DFT results

Crystal, Case, Theory, Remark, F-N distance at the transition state (a bond that the reaction breaks) [Å], Lower bound on the transition state's imaginary frequency [cm-1]
"unpassivated Si(100) surface, p(2×2) reconstruction with buckled dimers", "etch step NF3(g) → F (on 1 Si) + NF2 (on 1 Si) (NF3 breaking its N-F bond), 1.18 nm² cell", r2SCAN+rVV10, -, 1.55, 420
Re(0001) at zero adsorbate coverage, "etch step NF3(g) → F (on 1 Re) + NF2 (on 1 Re) (NF3 breaking its N-F bond), 1.05 nm² cell", r2SCAN+rVV10, -, 1.53, 287
pristine anatase TiO2(101), "etch step NF3(g) → F (on 1 Ti) + F (on 2 Ti) + NF (on 1 O), which frees NOF (NF3 breaking its N-F bond), 1.16 nm² cell", r2SCAN+rVV10, -, 1.90, 250
Ag(111) at zero adsorbate coverage, "etch step NF3(g) → F (on 3 Ag) + NF2 (near the surface, with no covalent bond to it) (NF3 breaking its N-F bond), 1.15 nm² cell", r2SCAN+rVV10, a structure isn't fully relaxed, 1.63, 400
Co(0001) at zero adsorbate coverage, "etch step NF3(g) → 2 F (each on 3 Co) + NF (on 3 Co) (NF3 breaking its N-F bond), 0.84 nm² cell", r2SCAN+rVV10, -, 1.52, 239
"bare tetragonal SrTiO3(001), TiO2-ended", "etch step NF3(g) → F (on 1 Ti) + NF2 (on 1 Ti), where the NF2 is held only through its F, with no bond from its N to the surface (NF3 breaking its N-F bond), 1.21 nm² cell", r2SCAN+rVV10, -, 1.75, 530
Cu(111) at zero adsorbate coverage, "etch step NF3(g) → F (on 3 Cu) + NF2 (on 1 Cu) (NF3 breaking its N-F bond), 0.88 nm² cell", r2SCAN+rVV10, a structure isn't fully relaxed, 1.61, 454